Simulation summary

Within r2SCAN+rVV10, the Pnma YF₃(010)/Pm-3m RuAl(100) interface (remark: an idealized interface; this method failed its lab check) is found to have an inverse interfacial capacitance density including ionic relaxation of 0.2 m²/F and a ΔEOT in the static (relaxed-ion) limit of 0.1 Å. the Aea2 Si₂CN₄(100)/Fm-3m Rh(111) interface was studied in r2SCAN+rVV10 (remark: an idealized interface; this method failed its lab check), where its inverse interfacial capacitance density including ionic relaxation equals -1.7 m²/F and its ΔEOT in the static (relaxed-ion) limit equals -0.6 Å. Within r2SCAN+rVV10, the Fm-3m MgO(100)/P6₃/mmc Ru(10-10) interface (remark: an idealized interface; this method failed its lab check) is found to have an inverse interfacial capacitance density including ionic relaxation of -1.3 m²/F and a ΔEOT in the static (relaxed-ion) limit of -0.5 Å. Within r2SCAN+rVV10, the P-3m1 Ca(OH)₂(0001)/Im-3m Fe(111) interface (remark: an idealized interface; this method failed its lab check) is found to have an inverse interfacial capacitance density including ionic relaxation of -4.5 m²/F and a ΔEOT in the static (relaxed-ion) limit of -1.5 Å. Pm-3m SrTiO3(110), distorted by relaxation, on P42/mnm RuO2(100) was studied in r2SCAN+rVV10 (remark: it rests on a soft mode; an idealized interface; this method failed its lab check), where its inverse interfacial capacitance density including ionic relaxation equals 1.0 m²/F and its ΔEOT in the static (relaxed-ion) limit equals 0.4 Å. R-3c LaAlO3(10-14), distorted by relaxation, on P42/mnm IrO2(100) was studied in r2SCAN+rVV10 (remark: an idealized interface; this method failed its lab check), where its inverse interfacial capacitance density including ionic relaxation equals 1.6 m²/F and its ΔEOT in the static (relaxed-ion) limit equals 0.6 Å. Within r2SCAN+rVV10, Fm-3m CaF2(110) on Fm-3m ZrN(100) (remark: carriers leaked into the film; an idealized interface; this method failed its lab check) is found to have an inverse interfacial capacitance density including ionic relaxation of -0.1 m²/F and a ΔEOT in the static (relaxed-ion) limit of 0.0 Å. Within r2SCAN+rVV10, Pnma LaScO3(100) on Im-3m Fe(110) (remark: an idealized interface; this method failed its lab check) is found to have an inverse interfacial capacitance density including ionic relaxation of -0.2 m²/F and a ΔEOT in the static (relaxed-ion) limit of -0.1 Å. the P-3m1 Ca(OH)₂(0001)/P4₂/mnm IrO₂(100) interface was studied in r2SCAN+rVV10 (remark: an idealized interface; this method failed its lab check), where its inverse interfacial capacitance density including ionic relaxation equals -5.3 m²/F and its ΔEOT in the static (relaxed-ion) limit equals -1.8 Å. the Fd-3m MgAl₂O₄(100)/Fm-3m Ir(100) interface was studied in r2SCAN+rVV10 (remark: an idealized interface; this method failed its lab check), where its inverse interfacial capacitance density including ionic relaxation equals -1.2 m²/F and its ΔEOT in the static (relaxed-ion) limit equals -0.4 Å. the Fm-3m ZrO₂(110) (distorted by relaxation)/Fm-3m Au(110) interface was studied in r2SCAN+rVV10 (remark: it rests on a soft mode; an idealized interface; this method failed its lab check), where its inverse interfacial capacitance density including ionic relaxation equals 1.4 m²/F and its ΔEOT in the static (relaxed-ion) limit equals 0.5 Å. Fm-3m ZrO2(111), distorted by relaxation, on Fm-3m Rh(111) was studied in r2SCAN+rVV10 (remark: it rests on a soft mode; an idealized interface; this method failed its lab check), where its inverse interfacial capacitance density including ionic relaxation equals 0.6 m²/F and its ΔEOT in the static (relaxed-ion) limit equals 0.2 Å. the Fm-3m ZrO₂(110) (distorted by relaxation)/Fm-3m Al(110) interface, which rearranged was studied in r2SCAN+rVV10 (remark: it rests on a soft mode; an idealized interface; this method failed its lab check), where its inverse interfacial capacitance density including ionic relaxation equals 0.2 m²/F and its ΔEOT in the static (relaxed-ion) limit equals 0.1 Å. the R-3m YOF(0001)/P4/mmm TiAl(001) interface was studied in r2SCAN+rVV10 (remark: an idealized interface; this method failed its lab check), where its inverse interfacial capacitance density including ionic relaxation equals -0.8 m²/F and its ΔEOT in the static (relaxed-ion) limit equals -0.3 Å. Within r2SCAN+rVV10, the P4₂/nmc HfO₂(101)/Fm-3m Pd(111) interface (remark: it rests on a soft mode; an idealized interface; this method failed its lab check) is found to have an inverse interfacial capacitance density including ionic relaxation of 1.2 m²/F and a ΔEOT in the static (relaxed-ion) limit of 0.4 Å. Within r2SCAN+rVV10, the Pnma YScO₃(110)/P4₂/mnm MoO₂(100) interface (remark: an idealized interface; this method failed its lab check) is found to have an inverse interfacial capacitance density including ionic relaxation of 0.8 m²/F and a ΔEOT in the static (relaxed-ion) limit of 0.3 Å. Within r2SCAN+rVV10, the Fm-3m ZrO₂(110) (distorted by relaxation)/Fm-3m TiN(100) interface (remark: it rests on a soft mode; an idealized interface; this method failed its lab check) is found to have an inverse interfacial capacitance density including ionic relaxation of 1.3 m²/F and a ΔEOT in the static (relaxed-ion) limit of 0.5 Å. the P4₂/mnm MgF₂(100)/Fm-3m TiC(100) interface was studied in r2SCAN+rVV10 (remark: an idealized interface; this method failed its lab check), where its inverse interfacial capacitance density including ionic relaxation equals -1.4 m²/F and its ΔEOT in the static (relaxed-ion) limit equals -0.5 Å. Fm-3m CaF2(111) on Fm-3m Ag(111) was studied in r2SCAN+rVV10 (remark: an idealized interface; this method failed its lab check), where its inverse interfacial capacitance density including ionic relaxation equals 1.4 m²/F and its ΔEOT in the static (relaxed-ion) limit equals 0.5 Å. the C2/c Y₂SiO₅(11-1)/Im-3m Mo(110) interface was studied in r2SCAN+rVV10 (remark: an idealized interface; this method failed its lab check), where its inverse interfacial capacitance density including ionic relaxation equals -0.5 m²/F and its ΔEOT in the static (relaxed-ion) limit equals -0.2 Å. Within r2SCAN+rVV10, Fm-3m SrF2(110) on P4/mmm TiAl(110) (remark: an idealized interface; this method failed its lab check) is found to have an inverse interfacial capacitance density including ionic relaxation of -2.9 m²/F and a ΔEOT in the static (relaxed-ion) limit of -1.0 Å. R-3c Ga2O3(0001) on Pm-3m RuAl(111), which rearranged was studied in r2SCAN+rVV10 (remark: carriers leaked into the film; an idealized interface; this method failed its lab check), where its inverse interfacial capacitance density including ionic relaxation equals -0.8 m²/F and its ΔEOT in the static (relaxed-ion) limit equals -0.3 Å. the P4₂/nmc HfO₂(001)/Fm-3m Cu(100) interface was studied in r2SCAN+rVV10 (remark: an idealized interface; this method failed its lab check), where its inverse interfacial capacitance density including ionic relaxation equals 1.1 m²/F and its ΔEOT in the static (relaxed-ion) limit equals 0.4 Å. Within r2SCAN+rVV10, the Cmc2₁ Si₂N₂O(110)/Fm-3m HfN(100) interface (remark: an idealized interface; this method failed its lab check) is found to have an inverse interfacial capacitance density including ionic relaxation of -1.4 m²/F and a ΔEOT in the static (relaxed-ion) limit of -0.5 Å. Within r2SCAN+rVV10, the I-42d SiO₂(100)/Pm-3m NiAl(110) interface (remark: an idealized interface; this method failed its lab check) is found to have an inverse interfacial capacitance density including ionic relaxation of -1.2 m²/F and a ΔEOT in the static (relaxed-ion) limit of -0.4 Å. Within r2SCAN+rVV10, the P3₂21 SiO₂(10-10)/Fm-3m NiSi₂(110) interface (remark: an idealized interface; this method failed its lab check) is found to have an inverse interfacial capacitance density including ionic relaxation of -1.7 m²/F and a ΔEOT in the static (relaxed-ion) limit of -0.6 Å. the Fm-3m CaF₂(111)/Fm-3m Ni(111) interface was studied in r2SCAN+rVV10 (remark: an idealized interface; this method failed its lab check), where its inverse interfacial capacitance density including ionic relaxation equals -1.6 m²/F and its ΔEOT in the static (relaxed-ion) limit equals -0.5 Å. Within r2SCAN+rVV10, the Pmc2₁ AlGaN₂(010)/Fm-3m ZrN(100) interface (remark: an idealized interface; this method failed its lab check) is found to have an inverse interfacial capacitance density including ionic relaxation of -1.5 m²/F and a ΔEOT in the static (relaxed-ion) limit of -0.5 Å. the Pnma YScO₃(001)/Fm-3m Au(110) interface was studied in r2SCAN+rVV10 (remark: an idealized interface; this method failed its lab check), where its inverse interfacial capacitance density including ionic relaxation equals 0.2 m²/F and its ΔEOT in the static (relaxed-ion) limit equals 0.1 Å. Within r2SCAN+rVV10, the Fm-3m MgO(100)/graphene interface (remark: an idealized interface; this method failed its lab check) is found to have an inverse interfacial capacitance density including ionic relaxation of 7.6 m²/F and a ΔEOT in the static (relaxed-ion) limit of 2.6 Å. Within r2SCAN+rVV10, the C2/c Y₂SiO₅(11-1)/P6₃/mmc Ru(10-11) interface (remark: an idealized interface; this method failed its lab check) is found to have an inverse interfacial capacitance density including ionic relaxation of -0.3 m²/F and a ΔEOT in the static (relaxed-ion) limit of -0.1 Å. Within r2SCAN+rVV10, the Fm-3m ZrO₂(110)/Im-3m W(110) interface (remark: it rests on a soft mode; an idealized interface; this method failed its lab check) is found to have an inverse interfacial capacitance density including ionic relaxation of -0.2 m²/F and a ΔEOT in the static (relaxed-ion) limit of -0.1 Å.